| compound | symmetry | system | measured | method | remark | result |
|---|---|---|---|---|---|---|
| B2O3 | Cc | - | B2O3 (amorphous): density = 1.844 g/cm³ (291 to 298 K) | HSE | - | calculated least direct gap 9.84 eV; density 3.23 g/cm³; energy above competing phases 96 meV/atom |
| AuAlGeSe4 | I-4 | temperature: 600, bands: hse06, carriers: holes, doping: 19 | - | AMSET without the carriers' screening of phonons (r2SCAN's bands fitted to HSE06's, with spin-orbit coupling) | - | mobility of holes at 600 K by AMSET 4 cm²/(V s); mobility of holes at 600 K by AMSET along the second-best axis 5 cm²/(V s); share of polar phonons in the pure crystal's scattering of holes at 600 K 89 %; rate at which polar phonons scatter holes in the pure crystal at 600 K 232.4 per ps; mobility with 10¹⁹ holes per cm³ at 600 K by AMSET 4 cm²/(V s); conductivity with 10¹⁹ holes per cm³ at 600 K by AMSET 6 S/cm |
| Ga2GeSe | I-42d | - | - | HSEsol | - | calculated least direct gap 1.23 eV; density 5.20 g/cm³; energy above competing phases 1 meV/atom |
| wurtzite BeS(11-20) surface | - | - | - | r²SCAN | - | surface energy 0.6 J/m2 |
| MoTi3Zn | I4mm | - | - | r²SCAN | - | formation energy -0.1 eV/atom |
| BGa9Ge5N20Zn5 | I-4 | - | - | r²SCAN | - | bulk modulus 198 GPa |
| HfO6TiV | P4_2nm | - | - | r2SCAN+U | the magnetic order is undecided | largest atomic moment 0.82 μB; magnetisation 0.12 T; lead of parallel spins over the best other order 0.0 meV per magnetic atom |
| Ba2HgO4 | I4/mmm | - | - | r²SCAN | - | formation energy -1.8 eV/atom |
| Re6RuPt | P-6m2 | - | - | r²SCAN | - | reflectance at 58.4 nm by TDDFT 42.8 %; reflectance at 30.4 nm by TDDFT 0.49 %; depth of absorption at 58.4 nm by TDDFT 3.9 nm; depth of absorption at 30.4 nm by TDDFT 27.7 nm |
| Be3Se4Zn(120) surface | Pmn2_1 | - | - | r2SCAN+rVV10 | - | surface energy 0.6 J/m2 |
| N4Sc5Zr | C2/m | - | - | linear response in r2SCAN | - | electron-phonon coupling λ 0.24 |
| Ag2F7NO(100) surface | P2_1 | - | - | r2SCAN+rVV10 | - | ionization energy 8.8 eV |
| Au6BrCs2 | P-3 | - | - | optB86b-vdW | - | formation energy -0.5 eV/atom |
| Na3SbSe3 | P213 | - | - | r2SCAN+rVV10 | - | density 4.00 g/cm³; energy above competing phases -21 meV/atom; cohesive energy 3.03 eV/atom |
| As4BeGeSnZn(102) surface | I-4 | - | - | r²SCAN | - | surface energy 0.8 J/m2 |
| Rb2GaAlSn4 | P21 | temperature: 900, bands: hse06, carriers: holes, doping: 19 | - | perturbation theory (r2SCAN) | - | electronic permittivity, as AMSET was given it 19.6 |
| C2NO2Y6 | C2/m | - | - | r²SCAN | - | bulk modulus 121 GPa |
| In5S6ScSe3 | P6_3cm | - | - | r2SCAN+rVV10 | - | density 4.96 g/cm³; energy above competing phases 64 meV/atom; cohesive energy 3.85 eV/atom |
| C4OsSc3 | Immm | - | - | r2SCAN+rVV10 | - | net magnetic moment 0.0 μB/atom |
| Sr3PbSeS3 | P4/nmm | - | - | HSE | - | calculated least direct gap 1.52 eV |
| hexagonal InGaO3 | P63/mmc | - | InGaO3 (β-Ga2O3 type, C2/m): band gap = 3.3 eV (approximate) | HSE | - | calculated band gap 3.3 eV |
| BiO3Sc | R3c | - | - | HSEsol | - | calculated least direct gap 4.36 eV; density 7.47 g/cm³; energy above competing phases 29 meV/atom |
| Se8Ta5 | C2/m | - | - | r2SCAN+rVV10 | - | largest atomic moment 0.53 μB; magnetisation 0.00 T; size of the spin polarisation at Fermi level 0.00 %; lead of parallel spins over the best other order -5 meV per magnetic atom |
| BRu2Zn | P-6m2 | - | - | r²SCAN | - | formation energy -0.1 eV/atom |